Computed values

orthorhombic Cs<sub>2</sub>Ti<sub>2</sub>O<sub>5</sub> (cesium dititanate) (space group No. 43) by r²SCAN+U → mass density 3.72 g/cc, energy relative to competing phases 101 meV/atom
orthorhombic PtOsZr<sub>2</sub>Sb<sub>2</sub> (space group No. 31) by r²SCAN+D3 → mass density 10.61 g/cc, energy relative to competing phases -151 meV/atom
orthorhombic NbCuK<sub>2</sub>Se<sub>4</sub> (space group No. 70) by DFT-PBE → mass density 3.75 g/cc, energy relative to competing phases 8 meV/atom, cohesive energy per atom 3.79 eV per atom
cubic La<sub>2</sub>Ba<sub>2</sub>As<sub>3</sub> (space group No. 199) by DFT-r2SCAN → mass density 5.91 g/cc, energy relative to competing phases 92 meV/atom, cohesive energy per atom 4.38 eV per atom, density of states at the Fermi energy 0.59 per eV per atom
Li2Mo3N2S4 (space group Cm) by r²SCAN+rVV10 → mass density 5.14 g/cc, cohesive energy per atom 4.87 eV per atom
monoclinic Mn<sub>3</sub>CoMg<sub>2</sub>O<sub>6</sub> (space group No. 12) by r²SCAN+U → mass density 5.00 g/cc, energy relative to competing phases 23 meV/atom
tetragonal InLuTl<sub>2</sub>Se<sub>4</sub> (space group No. 121) by r²SCAN+rVV10 → mass density 7.51 g/cc, energy relative to competing phases 109 meV/atom, cohesive energy per atom 3.84 eV per atom
LiAgAl2S4 (space group Pmn21) by DFT-r2SCAN → mass density 3.01 g/cc, cohesive energy per atom 4.11 eV per atom
orthorhombic VHfSi (space group No. 62) by DFT-r2SCAN → mass density 9.01 g/cc, cohesive energy per atom 6.00 eV per atom, density of states at the Fermi energy 0.58 per eV per atom
Pa5Bi3 (space group P63/mcm) by r²SCAN+rVV10 → mass density 13.24 g/cc, energy relative to competing phases 179 meV/atom, cohesive energy per atom 5.30 eV per atom, density of states at the Fermi energy 1.20 per eV per atom
hexagonal GaSBr (space group No. 173) by DFT-PBE → mass density 2.72 g/cc, energy relative to competing phases -36 meV/atom, cohesive energy per atom 3.13 eV per atom
rhombohedral ReMnPb<sub>2</sub>O<sub>6</sub> (space group No. 160) by r²SCAN+rVV10 → mass density 9.58 g/cc, energy relative to competing phases 36 meV/atom, cohesive energy per atom 5.11 eV per atom, density of states at the Fermi energy 0.35 per eV per atom
LaGaGe (space group P-6m2), no spin by DFT-r2SCAN → mass density 6.67 g/cc, cohesive energy per atom 4.38 eV per atom, density of states at the Fermi energy 0.23 per eV per atom
hexagonal AlInBa (space group No. 187) by DFT-r2SCAN → mass density 4.58 g/cc, cohesive energy per atom 3.11 eV per atom, density of states at the Fermi energy 0.55 per eV per atom
cubic InMg<sub>3</sub>Er<sub>4</sub> (space group No. 229), spin-restricted by DFT-PBE → mass density 6.75 g/cc, density of states at the Fermi energy 1.17 per eV per atom
Nb2C2H (space group P63/mmc) by DFT-r2SCAN → mass density 7.41 g/cc, energy relative to competing phases 298 meV/atom, cohesive energy per atom 6.36 eV per atom, density of states at the Fermi energy 0.38 per eV per atom
LuRu2Ge2 (space group I4/mmm) by DFT-r2SCAN → mass density 10.06 g/cc, energy relative to competing phases -34 meV/atom, cohesive energy per atom 5.57 eV per atom, density of states at the Fermi energy 0.43 per eV per atom
orthorhombic TaScB<sub>3</sub> (space group No. 63), spin-restricted by DFT-r2SCAN → mass density 8.24 g/cc, cohesive energy per atom 7.00 eV per atom, density of states at the Fermi energy 0.27 per eV per atom
α-ThSi2-type strontium disilicide by DFT-r2SCAN → mass density 3.49 g/cc, energy relative to competing phases 11 meV/atom, cohesive energy per atom 4.12 eV per atom, density of states at the Fermi energy 0.28 per eV per atom [experimental value: density = 3.51 g/cm³ (α-ThSi2 type, high-pressure high-temperature synthesised form, X-ray diffraction)]
CoScF6 (space group P21/c) by r²SCAN+U → mass density 3.36 g/cc
monoclinic AuCu<sub>2</sub>Cs<sub>3</sub>Sb<sub>2</sub> (space group No. 12) by DFT-r2SCAN → mass density 5.61 g/cc, cohesive energy per atom 2.69 eV per atom
rhombohedral Sn<sub>3</sub>CdCa<sub>5</sub> (space group No. 166) by DFT-r2SCAN → mass density 4.02 g/cc, energy relative to competing phases 84 meV/atom, cohesive energy per atom 2.99 eV per atom, density of states at the Fermi energy 0.53 per eV per atom
tetragonal TlNaI<sub>2</sub> (space group No. 140) by r²SCAN+rVV10 → mass density 5.65 g/cc, energy relative to competing phases 48 meV/atom, cohesive energy per atom 2.65 eV per atom
rock-salt CsBr (space group Fm-3m) by r²SCAN+rVV10 → mass density 3.74 g/cc, cohesive energy per atom 3.14 eV per atom [experimental value: CsBr (Pm-3m): cohesive energy = 143.4 kcal/mol (298 K); CsBr (cubic, Pm-3m): density = 4400 kg/m³ (298 K)]